The (221) surface plane of cubic V₆CoNi intermetallic in Pm-3 (without spin polarization) was studied in r²SCAN, where its work function equals 3.94 eV.
The (201) surface plane of monoclinic Sr₂Ni intermetallic in C2/m was studied in r²SCAN, where its work function equals 2.47 eV.
The (100) surface of Fe5Co in Cmmm was studied in r²SCAN, where its work function equals 4.88 eV.
The (11-22) surface plane of hexagonal yttrium cobalt boride (YCo₄B) in P6/mmm was studied in r²SCAN, where its work function equals 3.95 eV.
Within r²SCAN, the (201) surface plane of orthorhombic Mg₂CdIn₅ intermetallic in Pbam is found to have a work function of 3.87 eV.
The (102) surface plane of tetragonal BaPdGa₆ intermetallic in P4/mmm was studied in r²SCAN, where its work function equals 3.92 eV.
The (211) surface of TaRu3 in Pm-3m was studied in r²SCAN, where its work function equals 4.42 eV.
Within GGA-PBEsol, the (103) surface of CaNi2Ge2 in I4/mmm (no spin) is found to have a work function of 4.03 eV.
The (12-32) surface of Zr2RhAl3 in R-3m was studied in r²SCAN, where its work function equals 3.94 eV.
The (20-1) surface plane of monoclinic lithium hafnium silicide (LiHf₃Si₃) in C2/m was studied in r²SCAN, where its work function equals 3.72 eV.
Within r²SCAN, the (131) surface plane of orthorhombic V₂Mn₃Al intermetallic in Cmmm is found to have a work function of 4.62 eV.
Within r²SCAN, the (031) surface plane of triclinic Mn₄Al₁₁ intermetallic in P-1 is found to have a work function of 4.16 eV.
The (310) surface plane of tetragonal Sc₅CN₄ in I4/m was studied in r²SCAN, where its work function equals 4.18 eV.
Within r²SCAN, the (001) surface plane of tetragonal LaMg₈Al₄ intermetallic in I4/mmm is found to have a work function of 4.11 eV.
The (11-20) surface plane of rhombohedral Ti₄V₃ intermetallic in R-3m was studied in r²SCAN, where its work function equals 4.29 eV.
The (100) surface of Cu2ZrTe3 in C2/m was studied in GGA-PBEsol, where its work function equals 4.47 eV.